Within ωB97M-V/SMD//B3LYP-D4, the aqueous cleavage of the Si-O bond of Si(OSiH3)2Cl-OSiH3 (a cluster model of SiO2) by water (3 further explicit waters, in pure water, associative path) (remark: this method missed its lab check) is found to have an effective activation Gibbs energy at 25 °C (maximum rise above the lowest preceding minimum, reactants included) of 67.0 kJ/mol and a log10(k_Eyring/s⁻¹) per bond at 25 °C in pure water of 1.1. Within PBE0-D3(BJ)/SMD//B3LYP-D4, the aqueous cleavage of the Si-N bond of Si(NHSiH3)2F-NHSiH3 (a cluster model of silicon nitride) by water (helped by NH3) (3 further explicit waters, etchant at 1 mol/L, associative path) (remark: this method missed its lab check; a lower path may exist; ωB97M-V's Si-N barriers are far below those from measured etch rates) is found to have an effective activation Gibbs energy at 25 °C (maximum rise above the lowest preceding minimum, reactants included) of 52.8 kJ/mol and a lg(k/s⁻¹) per bond from Eyring theory at 25 °C and c(etchant) = 1 mol/L of 3.5. Within ωB97M-V/C-PCM//B3LYP-D4, the aqueous cleavage of the Sb-O bond of Sb(OH)2-OSb(OH)2 (a cluster model of the native oxide of a III-V compound of Sb) by HF (3 further explicit waters, etchant at 1 mol/L, associative path) (remark: this method missed its lab check) is found to have an activation free energy at 25 °C (largest rise from the reactants or any earlier minimum, on or off the pathway) of 36.6 kJ/mol and a lg(k/s⁻¹) per bond from Eyring theory at 25 °C and c(etchant) = 1 mol/L of 6.4. the aqueous cleavage of the Si-O bond of Si(OH)2-O in the ring Si(OH)2O(SiH2O)4 (a cluster model of SiO2) by H3PO4 (3 further explicit waters, etchant at 1 mol/L, associative path) was studied in PBE0-D3(BJ)/SMD//B3LYP-D4 (remark: this method missed its lab check), where its effective activation Gibbs energy at 25 °C (maximum rise above the lowest preceding minimum, reactants included) equals 65.0 kJ/mol and its lg(k/s⁻¹) per bond from Eyring theory at 25 °C and c(etchant) = 1 mol/L equals 1.4. the aqueous cleavage of the Sn-O bond of Sn(OH)3-OSn(OH)3 (a cluster model of SnO2) by F⁻ (1 further explicit water, etchant at 1 mol/L, a path on which the metal first binds the new group) was studied in ωB97M-V/C-PCM//B3LYP-D4 (remark: this method missed its lab check; the metal has fewer neighbors than in many solids, so may react far more easily than its film; the metal may hold too few waters; with so few waters the separated reactants lie too high, so the etchant seems too reactive; ωB97M-V's barriers on metals are below measured ones; forms with a further bridge, which can be much lower, were left out), where its effective activation Gibbs energy at 25 °C (maximum rise above the lowest preceding minimum, reactants included) equals 75.5 kJ/mol and its lg(k/s⁻¹) per bond from Eyring theory at 25 °C and c(etchant) = 1 mol/L equals -0.4. Within LC-ωPBE-D3(BJ)/SMD//B3LYP-D4, H3O⁺-assisted cleavage of the Si–O bond by HF in water for the Si(OSiH3)F2-OSiH3 cluster model of SiO2 (3 further explicit waters, etchant at 1 mol/L, its parts already together, associative path) (remark: this method missed its lab check) is found to have an effective activation Gibbs energy at 25 °C (maximum rise above the lowest preceding minimum, reactants included) of 53.2 kJ/mol and a log10 of the per-bond transition state theory rate in s⁻¹ at 25 °C with 1 M preformed etchant complex of 3.5. Within LC-ωPBE-D3(BJ)/SMD//B3LYP-D4, the aqueous cleavage of the Si-Cl bond of Si(SiH3)3-Cl (a cluster model of silicon after a halogen's etch) by water (helped by F⁻) (3 further explicit waters, etchant at 1 mol/L, direct path with no adduct) (remark: this method missed its lab check; rough, as its top isn't a saddle) is found to have an activation free energy at 25 °C (largest rise from the reactants or any earlier minimum, on or off the pathway) of 54.6 kJ/mol and a lg(k/s⁻¹) per bond from Eyring theory at 25 °C and c(etchant) = 1 mol/L of 3.2. Within PBE0-D3(BJ)/SMD//B3LYP-D4, the wet-etch step in which H2SO4 in water breaks the Sn-O bond of the SnO2 cluster model Sn(OH)3-OSn(OH)3 (3 further explicit waters, etchant at 1 mol/L, its parts already together, a path on which the metal first binds the new group) (remark: this method missed its lab check; the metal has fewer neighbors than in many solids, so may react far more easily than its film; the metal may hold too few waters; ωB97M-V's barriers on metals are below measured ones; forms with a further bridge, which can be much lower, were left out) is found to have an effective activation Gibbs energy at 25 °C (maximum rise above the lowest preceding minimum, reactants included) of 48.2 kJ/mol and a log10 of the per-bond transition state theory rate in s⁻¹ at 25 °C with 1 M preformed etchant complex of 4.3. Si–N bond cleavage by aqueous HF2⁻ in the silicon nitride cluster model Si(OH)3-N(SiH3)2 (3 further explicit waters, etchant at 1 mol/L, associative path) was studied in LC-ωPBE-D3(BJ)/SMD//B3LYP-D4 (remark: this method missed its lab check; ωB97M-V's Si-N barriers are far below those from measured etch rates), where its effective activation Gibbs energy at 25 °C (maximum rise above the lowest preceding minimum, reactants included) equals 70.1 kJ/mol and its lg(k/s⁻¹) per bond from Eyring theory at 25 °C and c(etchant) = 1 mol/L equals 0.5. H3O⁺-assisted cleavage of the Si–O bond by HF in water for the SiF3-OSi(OH)F2 cluster model of SiO2 (3 further explicit waters, etchant at 1 mol/L, its parts already together, associative path) was studied in LC-ωPBE-D3(BJ)/SMD//B3LYP-D4 (remark: this method missed its lab check), where its effective activation Gibbs energy at 25 °C (maximum rise above the lowest preceding minimum, reactants included) equals 44.7 kJ/mol and its log10 of the per-bond transition state theory rate in s⁻¹ at 25 °C with 1 M preformed etchant complex equals 5.0. Within ωB97M-V/C-PCM//B3LYP-D4, the aqueous oxidation of the Si-Ge bond of Si(GeH3)2F-GeH3 (a cluster model of SiGe) by HO2⁻ (3 further explicit waters, etchant at 1 mol/L, multistep oxidation) (remark: this method missed its lab check; rough, as its top isn't a saddle; ωB97M-V's barriers for Ge and SiGe are far above those from measured etch rates) is found to have an activation free energy at 25 °C (largest rise from the reactants or any earlier minimum, on or off the pathway) of 59.1 kJ/mol and a lg(k/s⁻¹) per bond from Eyring theory at 25 °C and c(etchant) = 1 mol/L of 2.4. Si–O bond cleavage in SiF3-OSi(OH)F2 (a cluster model of SiO2) by F⁻ in aqueous solution (3 further explicit waters, etchant at 1 mol/L, associative path) was studied in r²SCAN-D4/SMD//B3LYP-D4 (remark: this method missed its lab check), where its effective activation Gibbs energy at 25 °C (maximum rise above the lowest preceding minimum, reactants included) equals 41.2 kJ/mol and its lg(k/s⁻¹) per bond from Eyring theory at 25 °C and c(etchant) = 1 mol/L equals 5.6.